First-principles data

- B1-phase Al0.83Sc0.17N with In occupying 2.08% of cation sites, zero pressure, one Al39Sc8InN48 SQS: r²SCAN+rVV10 effective coordination number of Al 5.9, mean bond length around Al 2.048 Å, effective coordination number of Sc 5.9, mean bond length around Sc 2.142 Å, effective coordination number of In 5.9, mean bond length around In 2.159 Å
- B1-phase AlN with Dy occupying 33.3% of cation sites, zero pressure, one Al32Dy16N48 SQS: r²SCAN+rVV10 effective coordination number of Al 4.7, mean bond length around Al 2.011 Å, effective coordination number of Dy 5.4, mean bond length around Dy 2.335 Å, effective coordination number of N 4.2, mean bond length around N 2.066 Å
- layered hexagonal Al0.83Sc0.17N doped with 12.5 cat% In, held flat, zero pressure, one Al34Sc8In6N48 SQS: r²SCAN+rVV10 effective coordination number of Al 4.4, mean bond length around Al 1.966 Å, effective coordination number of In 4.8, mean bond length around In 2.162 Å, effective coordination number of Sc 4.8, mean bond length around Sc 2.108 Å
- wurtzite AlN alloyed with Y at 16.7% of the cation sites, (0001) film, 0% biaxial strain, one Al40Y8N48 SQS: r²SCAN+rVV10 effective coordination number of Al 4.0, mean bond length around Al 1.907 Å, effective coordination number of Y 4.0, mean bond length around Y 2.208 Å, effective coordination number of N 3.7, mean bond length around N 1.924 Å
- Al-substituted m-phase Hf0.5Zr0.5O2 (P21/c) with an Al cation fraction of 6.25% and a compensating O-vacancy fraction of 1.56%, Hf15Zr15Al2O63 SQS supercell, one configuration, matched to the polar phase's (001) plane at -2% biaxial strain, own lowest-energy orientation: r²SCAN+rVV10 effective coordination number of Al 5.2, mean bond length around Al 1.922 Å, effective coordination number of Hf 6.6, mean bond length around Hf 2.108 Å, effective coordination number of Zr 6.5, mean bond length around Zr 2.113 Å
- Y-doped wurtzite AlN (8.33% of cations replaced), dopants in full columns along [0001], variable-cell relaxation to zero stress, Al44Y4N48 supercell: r²SCAN+rVV10 effective coordination number of Al 4.0, mean bond length around Al 1.897 Å, effective coordination number of Y 4.2, mean bond length around Y 2.228 Å, effective coordination number of N 3.8, mean bond length around N 1.903 Å
- vacancy-compensated Ti-doped rocksalt Al0.67Sc0.33N (Ti on 12.5% and vacancies on 4.17% of all cation sites), zero pressure, one Al24Sc16Ti6N48 SQS: r²SCAN+rVV10 effective coordination number of Al 5.7, mean bond length around Al 2.063 Å, effective coordination number of Sc 5.9, mean bond length around Sc 2.170 Å, effective coordination number of Ti 5.5, mean bond length around Ti 2.061 Å
- Ca and Ti co-doped wurtzite AlN (12.5% and 12.5% of cation sites, respectively), zero pressure, one Al36Ca6Ti6N48 SQS: r²SCAN+rVV10 effective coordination number of Al 3.9, mean bond length around Al 1.899 Å, effective coordination number of Ti 3.9, mean bond length around Ti 1.930 Å, effective coordination number of Ca 4.0, mean bond length around Ca 2.257 Å
- Zn and Zr co-doped wurtzite AlN (8.33% and 8.33% of cation sites, respectively), (0001) film, +1% biaxial strain, one Al40Zn4Zr4N48 SQS: r²SCAN+rVV10 effective coordination number of Al 4.0, mean bond length around Al 1.903 Å, effective coordination number of Zn 3.9, mean bond length around Zn 2.048 Å, effective coordination number of Zr 4.0, mean bond length around Zr 2.065 Å
- rock salt AlN with Be on 16.7% of the cation sites and Hf on 16.7% of the cation sites, stress-free, one quasi-random Al32Be8Hf8N48 cell: r²SCAN+rVV10 effective coordination number of Al 5.8, mean bond length around Al 2.035 Å, effective coordination number of Hf 5.8, mean bond length around Hf 2.140 Å, effective coordination number of Be 3.1, mean bond length around Be 1.758 Å
- Pca2₁ ZrO2 with 6.25% Al on cation sites, compensated by vacancies on 1.56% of O sites, Zr30Al2O63 SQS supercell, one configuration, matched to the polar phase's (111) plane at -1% biaxial strain, own lowest-energy orientation: r²SCAN+rVV10 (remark: the best-oriented polar phase is strongly distorted) effective coordination number of Al 4.9, mean bond length around Al 1.879 Å, effective coordination number of Zr 6.5, mean bond length around Zr 2.132 Å, effective coordination number of O 3.2, mean bond length around O 2.111 Å
- P21/c monoclinic ZrO2 with 6.25% Al and 3.12% Ge cation-site substitution and 1.56% compensating O-site vacancies, zero pressure, one Zr29Al2GeO63 SQS: r²SCAN+rVV10 effective coordination number of Al 5.1, mean bond length around Al 1.910 Å, effective coordination number of Zr 6.5, mean bond length around Zr 2.129 Å, effective coordination number of Ge 5.4, mean bond length around Ge 1.903 Å
- layered hexagonal (held flat) Al0.75Sc0.25N with In on 16.7% of the cation sites, stress-free, one quasi-random Al28Sc12In8N48 cell: r²SCAN+rVV10 effective coordination number of Al 4.3, mean bond length around Al 1.976 Å, effective coordination number of In 4.8, mean bond length around In 2.171 Å, effective coordination number of Sc 4.8, mean bond length around Sc 2.120 Å
- Al-substituted Pbca HfO2 (antipolar orthorhombic), Al/(all cations) = 12.5%, compensating O vacancy site fraction = 3.12%, zero pressure, one Hf28Al4O62 SQS: r²SCAN+rVV10 effective coordination number of Al 5.3, mean bond length around Al 1.935 Å, effective coordination number of Hf 6.6, mean bond length around Hf 2.121 Å, effective coordination number of O 3.3, mean bond length around O 2.093 Å
- layered hexagonal AlN doped with 8.33 cat% La, held flat, in-plane lattice fixed to that of wurtzite (0001) at 0% biaxial strain, one Al44La4N48 special quasirandom structure: r²SCAN+rVV10 effective coordination number of Al 3.5, mean bond length around Al 1.832 Å, effective coordination number of La 3.9, mean bond length around La 2.256 Å, effective coordination number of N 3.2, mean bond length around N 1.831 Å
- layered hexagonal AlN doped with 25 cat% Lu, held flat, zero pressure, one Al36Lu12N48 SQS: r²SCAN+rVV10 effective coordination number of Al 4.3, mean bond length around Al 1.967 Å, effective coordination number of Lu 4.8, mean bond length around Lu 2.183 Å, effective coordination number of N 4.2, mean bond length around N 2.005 Å
- wurtzite Al0.83Sc0.17N:O with 12.5% anion-site substitution and 4.17% of cation sites vacant for charge compensation, zero pressure, one Al38Sc8N42O6 SQS: r²SCAN+rVV10 effective coordination number of Al 4.0, mean bond length around Al 1.884 Å, effective coordination number of Sc 4.0, mean bond length around Sc 2.061 Å, effective coordination number of N 3.8, mean bond length around N 1.910 Å
- Mg and Ta co-doped wurtzite AlN (25% and 12.5% of cation sites, respectively), (0001) film, +2% biaxial strain, one Al30Mg12Ta6N48 SQS: r²SCAN+rVV10 effective coordination number of Al 3.8, mean bond length around Al 1.911 Å, effective coordination number of Ta 3.9, mean bond length around Ta 1.958 Å, effective coordination number of Mg 3.9, mean bond length around Mg 2.061 Å
- zinc blende Al0.75Sc0.25N with B on 4.17% of the cation sites, stress-free, one quasi-random Al34Sc12B2N48 cell: r²SCAN+rVV10 effective coordination number of Al 4.0, mean bond length around Al 1.904 Å, effective coordination number of Sc 4.0, mean bond length around Sc 2.063 Å, effective coordination number of B 3.9, mean bond length around B 1.668 Å
- w-Al0.75Sc0.25N with Mg at 6.25% of the metal sites and charge-balancing vacancies at 2.08% of the N sites, zero pressure, one Al33Sc12Mg3N47 SQS: r²SCAN+rVV10 effective coordination number of Al 3.9, mean bond length around Al 1.898 Å, effective coordination number of Sc 3.9, mean bond length around Sc 2.076 Å, effective coordination number of Mg 3.6, mean bond length around Mg 2.046 Å
- zinc blende AlN with Zn on 16.7% of the cation sites and Zr on 16.7% of the cation sites, stress-free, one quasi-random Al32Zn8Zr8N48 cell: r²SCAN+rVV10 effective coordination number of Al 4.0, mean bond length around Al 1.899 Å, effective coordination number of Zr 4.0, mean bond length around Zr 2.058 Å, effective coordination number of Zn 3.9, mean bond length around Zn 2.042 Å
- zinc blende AlN co-doped with 4.17% Ca and 4.17% Zr on the cation sites, zero pressure, one Al44Ca2Zr2N48 SQS: r²SCAN+rVV10 effective coordination number of Al 4.0, mean bond length around Al 1.898 Å, effective coordination number of Zr 4.0, mean bond length around Zr 2.052 Å, effective coordination number of Ca 4.0, mean bond length around Ca 2.216 Å
- Mg and W co-doped wurtzite AlN (6.25% and 2.08% of cation sites, respectively), zero pressure, one Al44Mg3WN48 SQS: r²SCAN+rVV10 effective coordination number of Al 3.9, mean bond length around Al 1.890 Å, effective coordination number of Mg 3.9, mean bond length around Mg 2.030 Å, effective coordination number of W 4.0, mean bond length around W 1.872 Å
- cubic (zinc blende) Al0.67Sc0.33N with 8.33% cation substitution by Ca and 8.33% anion substitution by O, zero pressure, one Al28Sc16Ca4N44O4 SQS: r²SCAN+rVV10 effective coordination number of Al 4.0, mean bond length around Al 1.913 Å, effective coordination number of Sc 4.0, mean bond length around Sc 2.073 Å, effective coordination number of Ca 4.0, mean bond length around Ca 2.242 Å